Formula & Space group & Case & Functional & K_0 [GPa] \\
\hline
La2AlCrO6 & Fm-3m & - & r2SCAN meta-GGA & 208 \\
VCr2B2C & Cmmm & no spin & r2SCAN meta-GGA & 315 \\